Calculated properties

Compound, System, Functional, Remark, Result
O interstitial in amorphous In-Ga-Zn-O (In:Ga:Zn = 1:2:1), "site forming a peroxide in charge state 0, one O bonded to Ga (1.89 Å) and Zn (2.09 Å), the other to Zn (2.03 Å) and In (2.16 Å)", HSE06 (relaxed in HSE06), "a learned potential made the glass; not checked against measurements, and a related check on crystals missed; the RPA puts such levels lower in energy; one site in one model", trap depth Ec − Et (0/2-) 1.15 eV
"oxygen interstitial (O_i) in low-density amorphous InGaZnO4, density 4.75 g/cc", "at a site where it rests at charge 0 as a peroxide ion, with O bonded to Ga at 1.90 Å, In at 2.28 Å, and O bonded to Zn at 2.15 Å, In at 2.25 Å, In at 2.26 Å", r²SCAN, "a learned potential made the glass; not checked against measurements, and a related check on crystals missed; a single hole may be bound too weakly; one site in one model; includes a lasting rearrangement of the glass", trap depth Ec − Et (1-/2-) 1.12 eV; trap level Et − Ev (1-/2-) 0.37 eV
O interstitial in amorphous In-Ga-Zn-O (In:Ga:Zn = 3:2:1), "site that forms a peroxide in charge state 0, with O–In bond lengths of 2.13 and 2.27 Å for one O and 2.23, 2.25 and 2.34 Å for the other", r²SCAN, "a learned potential made the glass; not checked against measurements, and a related check on crystals missed; the RPA puts such levels lower in energy; one site in one model", trap depth Ec − Et (0/2-) 0.83 eV
F on O's site in amorphous In-Zn oxide (In:Zn = 1:3), mean over sites, r²SCAN, "a learned potential made the glass; not checked against measurements; some sites trap no further electrons; some of its traps are shallow in r2SCAN, and may ionise in a larger cell", trap depth Ec − Et (1+/1-) -1.38 eV
N occupying the oxygen site in amorphous 4:1:1 In-Ga-Zn oxide, "O site, originally CN = 3 with r(O–Ga) = 1.85, 1.87 Å and r(O–In) = 2.13 Å", r²SCAN, "a learned potential made the glass; not checked against measurements, and a related check on crystals missed; the RPA puts such levels lower in energy; one site in one model", trap depth Ec − Et (1+/1-) 0.55 eV
N on O's site in amorphous In-Ga oxide (In:Ga = 2:1), "at an O site originally bonded to Ga at 1.92 Å, Ga at 1.94 Å, In at 2.06 Å", HSE06, "a learned potential made the glass; not checked against measurements, and a related check on crystals missed; a single hole may be bound too weakly; one site in one model", trap depth Ec − Et (1+/0) -0.18 eV; trap depth Ec − Et (0/1-) 0.20 eV; trap level Et − Ev (1+/0) 2.56 eV; trap level Et − Ev (0/1-) 2.19 eV
nitrogen incorporated in place of oxygen in an amorphous In-Ga-O network (In-to-Ga ratio of 3 to 1), O site originally coordinated by Ga (1.82 Å) and two In (2.23 and 2.24 Å), r²SCAN, "a learned potential made the glass; not checked against measurements, and a related check on crystals missed; the RPA puts such levels lower in energy; one site in one model", trap depth Ec − Et (1+/1-) 0.38 eV
interstitial molecular O2 in amorphous indium zinc oxide (In:Zn = 1:1), "at a site beside a void where it rests at charge 0 as a triplet O2 molecule, with O bonded to In at 2.39 Å, and O bonded to In at 2.64 Å", HSE06 (relaxed in HSE06), "a learned potential made the glass; not checked against measurements, and a related check on crystals missed; one site in one model", trap depth Ec − Et (0/2-) 0.53 eV; trap depth Ec − Et (0/1-) 0.64 eV; trap depth Ec − Et (1-/2-) 0.42 eV
H interstitial in amorphous In-Zn-O (In:Zn = 5:1), mean value over samples, HSE06, "a learned potential made the glass; not checked against measurements; the RPA puts such levels lower in energy; some of its traps are shallow in r2SCAN, and may ionise in a larger cell", "trap depth below EC of the (+1/-1) level, with the energetically preferred site taken for each charge -0.88 eV"
N on O's site in amorphous In2O3, "at an O site originally bonded to In at 2.07 Å, In at 2.08 Å, In at 2.14 Å", DD-PBE0, "a learned potential made the glass; not checked against measurements, and a related check on crystals missed; one site in one model", trap depth Ec − Et (1+/1-) 0.48 eV; trap level Et − Ev (1+/1-) 2.18 eV
interstitial H in amorphous In-Ga-Zn oxide (In:Ga:Zn = 3:1:2), mean over samples, HISS, a learned potential made the glass; not checked against measurements, E_CBM − ε(+1/-1) for the lowest-energy site at each q (hydride only at q = -1) -0.65 eV
single Hf atom adsorbed on a suspended h-BN monolayer, -, r²SCAN+rVV10 with spin–orbit coupling, the conduction band edge is a weakly bound state; such values missed their lab check, trap depth Ec − Et (2+/1+) 6.79 eV; trap depth Ec − Et (1+/0) 3.51 eV; trap depth Ec − Et (0/1-) 0.51 eV